compound; case; theory; remark; guest harm. vib. freq. (highest, glass fixed) [1/cm]; 2nd highest harmonic frequency of the guest (host atoms fixed) [1/cm]; 3rd highest harmonic frequency of the guest (host atoms fixed) [1/cm]
low-density amorphous form of SiO2; one Kr atom, at one cell's lowest site, centred 3.5 Å from the nearest atom of the undisturbed glass, closest contact Kr to O 3.50 Å, at rest; r2SCAN+rVV10; the glass is a bond-switching model; 40; 20; 20